Simulation summary

Formula; Case; Theory; Remark; Result
Si0.5Ge0.5(100)-2×1 capped with one H per dimer atom; "etch step (*Ge)2GeF2 + HF(g) + H2O(g) → (*Ge)GeF3 + *GeH + H2O(g) (HF breaking the Ge-Ge back bond, with H2O as the proton's relay; once the site has reacted with 1 HF), surface area of 1.22 nm² per cell"; transition-state theory on r2SCAN+rVV10; "this method missed its lab check on barriers; one random arrangement of the alloy"; "log10 of the rate constant of crossing the barrier in s⁻¹ (from the adsorbed state, 25 °C) -15.0; log10 of the rate constant of crossing the barrier in s⁻¹ (from the adsorbed state, 250 °C) -3.4; log10 of the rate constant of crossing the barrier in s⁻¹ (from the adsorbed state, 600 °C) 2.8"
Si(111), with one H on each top Si atom; reaction Si-H* + AlMe2(OiPr) → Si-AlMe(OiPr)* + CH4 (ligand exchange on a hydrogen-ended surface), 1.15 nm² cell; transition-state theory on rev-vdW-DF2//r2SCAN+rVV10; not checked against measurements; "log10 of the rate constant of crossing the barrier in s⁻¹ (from the adsorbed state, 100 °C) -3.2; log10 of the rate constant of crossing the barrier in s⁻¹ (from the adsorbed state, 200 °C) -0.1; log10 of the rate constant of crossing the barrier in s⁻¹ (from the adsorbed state, 300 °C) 1.9; log10 of the rate constant of crossing the barrier in s⁻¹ (from the adsorbed state, 400 °C) 3.4"
amorphous HfO2 (6.7 OH/nm²); etch step *Hf + *OH + HF(g) → *Hf-F + H2O(g) (HF turning OH into H2O), surface area of 1.19 nm² per cell; transition-state theory on rev-vdW-DF2//r2SCAN+rVV10; "not checked against measurements; one patch of a glass that a learned potential made; other bonds change too; the products lie above the transition state"; "log10 of the rate constant of crossing the barrier in s⁻¹ (from an intermediate, 25 °C) 9.2; log10 of the rate constant of crossing the barrier in s⁻¹ (from an intermediate, 250 °C) 10.9; log10 of the rate constant of crossing the barrier in s⁻¹ (from an intermediate, 600 °C) 11.8"
H-terminated Si(001)-(2×1) with one subsurface Sn atom directly below the reaction site; reaction H* + H* → H2(g) (recombinative desorption) at the two atoms of one dimer (Si-H and Si-H), A = 2.36 nm² per surface cell; transition-state theory on HSE06-D3(BJ)//r2SCAN+rVV10; r2SCAN+rVV10 missed its lab check on barriers; "log10 of the rate constant of crossing the barrier in s⁻¹ (400 °C) -5.4; log10 of the rate constant of crossing the barrier in s⁻¹ (600 °C) -1.0; log10 of the rate constant of crossing the barrier in s⁻¹ (800 °C) 1.7; log10 of the rate constant of crossing the barrier in s⁻¹ (1000 °C) 3.5"
α-cristobalite SiO2(101) with 4.9 single silanols per nm²; reaction O-H* + SiMe3(OEt) → O-SiMe3* + EtOH (first ligand exchange), 1.63 nm² cell; transition-state theory on HSE06-D3(BJ)//r2SCAN+rVV10; r2SCAN+rVV10 missed its lab check on barriers; "log10 of the rate constant of crossing the barrier in s⁻¹ (from the adsorbed state, 100 °C) -7.2; log10 of the rate constant of crossing the barrier in s⁻¹ (from the adsorbed state, 200 °C) -3.3; log10 of the rate constant of crossing the barrier in s⁻¹ (from the adsorbed state, 300 °C) -0.8; log10 of the rate constant of crossing the barrier in s⁻¹ (from the adsorbed state, 400 °C) 1.0"
hydroxylated α-Al2O3(0001) with 15.3 bridging OH/nm²; "reaction O-H* + O-MoF5* → (O)2MoF4* + HF (later ligand exchange; following O-H* + MoF6 → O-MoF5* + HF; the grafted Mo is bonded to one O of the surface), A = 1.37 nm² per surface cell"; transition-state theory on HSE06-D3(BJ)//r2SCAN+rVV10; "r2SCAN+rVV10 missed its lab check on barriers; a higher saddle may lie on the way; a lower path may exist"; "log10 of the rate constant of crossing the barrier in s⁻¹ (100 °C) -8.3; log10 of the rate constant of crossing the barrier in s⁻¹ (200 °C) -4.1; log10 of the rate constant of crossing the barrier in s⁻¹ (300 °C) -1.4; log10 of the rate constant of crossing the barrier in s⁻¹ (400 °C) 0.6"
Ge(110) surface covered with adsorbed hydrogen; reaction H* + H* → H2(g) (recombinative desorption) at two bonded surface atoms (Ge-H and Sn-H), A = 1.36 nm² per surface cell; transition-state theory on HSE06-D3(BJ)//r2SCAN+rVV10 with a ωB97M-V cluster correction; "r2SCAN+rVV10 missed its lab check on barriers; a higher saddle may lie on the way; the surface rearranged as it relaxed"; "log10 of the rate constant of crossing the barrier in s⁻¹ (300 °C) -5.0; log10 of the rate constant of crossing the barrier in s⁻¹ (400 °C) -2.2; log10 of the rate constant of crossing the barrier in s⁻¹ (500 °C) -0.2"
θ-TaN(0001), with a full layer of NH in the places of the next N; reaction N-H* + HfCl4 → N-HfCl3* + HCl (first ligand exchange), A = 0.89 nm² per surface cell; transition-state theory on r2SCAN+rVV10; "this method missed its lab check on barriers; its electronic state is in doubt"; "log10 of the rate constant of crossing the barrier in s⁻¹ (from the adsorbed state, 100 °C) 9.0; log10 of the rate constant of crossing the barrier in s⁻¹ (from the adsorbed state, 200 °C) 9.8; log10 of the rate constant of crossing the barrier in s⁻¹ (from the adsorbed state, 300 °C) 10.4; log10 of the rate constant of crossing the barrier in s⁻¹ (from the adsorbed state, 400 °C) 10.8"
W(110) with a terrace F coverage of 8.0 nm⁻²; etch step *WF3 + *F → WF4(g) (the W is an adatom, and takes F from the terrace), surface area of 1.13 nm² per cell; transition-state theory on RPBE//r2SCAN+rVV10; "not checked against measurements; a higher saddle may lie on the way; the products lie above the transition state"; "log10 of the rate constant of crossing the barrier in s⁻¹ (25 °C) -3.6; log10 of the rate constant of crossing the barrier in s⁻¹ (250 °C) 3.5; log10 of the rate constant of crossing the barrier in s⁻¹ (600 °C) 7.2"
Cl-terminated Si(001)-(2×1) with one subsurface P atom directly below the reaction site; reaction SiCl2(g) + Cl* → SiCl3* (insertion in a surface bond) at a surface Si atom, A = 2.36 nm² per surface cell; transition-state theory on HSE06-D3(BJ)//r2SCAN+rVV10; "not checked against measurements; its electronic state is in doubt"; "log10 of the rate constant of crossing the barrier in s⁻¹ (from the start of the path, 800 °C) 10.9; log10 of the rate constant of crossing the barrier in s⁻¹ (from the start of the path, 1000 °C) 11.0"
otherwise clean GaN(10-10), with one In atom in the nearest like top site that isn't bonded to the site; reaction H* + H* → H2(g) (recombinative desorption) at two bonded surface atoms (Ga-H and N-H), 1.32 nm² cell; transition-state theory on r2SCAN+rVV10; this method missed its lab check on barriers; "log10 of the rate constant of crossing the barrier in s⁻¹ (700 °C) 1.3; log10 of the rate constant of crossing the barrier in s⁻¹ (900 °C) 3.4; log10 of the rate constant of crossing the barrier in s⁻¹ (1100 °C) 4.8"
Cl-covered Si0.75Ge0.25(001)-2×1, strained to the lattice of Si (−1.0%); reaction SiCl2(g) + Cl* → SiCl3* (insertion in a surface bond) at a surface Si atom, 2.36 nm² cell; transition-state theory on ωB97M-V//r2SCAN+rVV10; "not checked against measurements; one random arrangement of the alloy"; log10 of the rate constant of crossing the barrier in s⁻¹ (from the adsorbed state, 800 °C) 9.2
otherwise H-covered Ge(001)-2×1; reaction H2S(g) → SH* + H* (dissociative adsorption) at the two atoms of one dimer (bare Ge and bare Ge), 2.56 nm² cell; transition-state theory on HSE06-D3(BJ)//r2SCAN+rVV10; r2SCAN+rVV10 missed its lab check on barriers; "log10 of the rate constant of crossing the barrier in s⁻¹ (from the adsorbed state, 300 °C) 10.3; log10 of the rate constant of crossing the barrier in s⁻¹ (from the adsorbed state, 400 °C) 10.5; log10 of the rate constant of crossing the barrier in s⁻¹ (from the adsorbed state, 500 °C) 10.7"
bare Ru(0001); "reaction Cl* + SiH3* → SiH3Cl (ligand's removal by a reducing agent's fragment; following SiH3Cl → SiH3* + Cl*; the grafted Si is bonded to three Ru of the surface), 1.01 nm² cell"; transition-state theory on r2SCAN+rVV10; "not checked against measurements; other bonds change too; the products lie above the transition state"; "log10 of the rate constant of crossing the barrier in s⁻¹ (from the start of the path, 100 °C) 0.6; log10 of the rate constant of crossing the barrier in s⁻¹ (from the start of the path, 200 °C) 3.3; log10 of the rate constant of crossing the barrier in s⁻¹ (from the start of the path, 300 °C) 5.1; log10 of the rate constant of crossing the barrier in s⁻¹ (from the start of the path, 400 °C) 6.3"
Nb(110) with a terrace Cl coverage of 0.8 nm⁻²; etch step *NbOCl + *Cl → NbOCl2(g) (the Nb is an adatom, and takes Cl from the terrace), surface area of 1.23 nm² per cell; transition-state theory on RPBE//r2SCAN+rVV10; "not checked against measurements; the products lie above the transition state; the saddle may be that of another motion"; "log10 of the rate constant of crossing the barrier in s⁻¹ (25 °C) 5.5; log10 of the rate constant of crossing the barrier in s⁻¹ (250 °C) 8.5; log10 of the rate constant of crossing the barrier in s⁻¹ (600 °C) 10.1"
hydroxylated m-ZrO2(-111), OH_br density = 4.5 nm⁻² (br = bridging); "reaction O-H* + O-Zr(NMe2)3* → (O)2Zr(NMe2)2* + HNMe2 (later ligand exchange; following O-H* + Zr(NMe2)4 → O-Zr(NMe2)3* + HNMe2; the grafted Zr is bonded to two O of the surface), A = 1.33 nm² per surface cell"; transition-state theory on r2SCAN+rVV10; "this method missed its lab check on barriers; the products lie above the transition state"; "log10 of the rate constant of crossing the barrier in s⁻¹ (100 °C) -1.4; log10 of the rate constant of crossing the barrier in s⁻¹ (200 °C) 1.7; log10 of the rate constant of crossing the barrier in s⁻¹ (300 °C) 3.8; log10 of the rate constant of crossing the barrier in s⁻¹ (400 °C) 5.2"
hydroxylated wurtzite ZnO(0001), with 5.6 bridging OH per nm²; reaction O-H* + InEt3 → O-InEt2* + C2H6 (first ligand exchange), 1.08 nm² cell; transition-state theory on r2SCAN+rVV10; "this method missed its lab check on barriers; the polar slab has an unscreened field"; "log10 of the rate constant of crossing the barrier in s⁻¹ (from an intermediate, 100 °C) 3.7; log10 of the rate constant of crossing the barrier in s⁻¹ (from an intermediate, 200 °C) 5.6; log10 of the rate constant of crossing the barrier in s⁻¹ (from an intermediate, 300 °C) 6.8; log10 of the rate constant of crossing the barrier in s⁻¹ (from an intermediate, 400 °C) 7.6"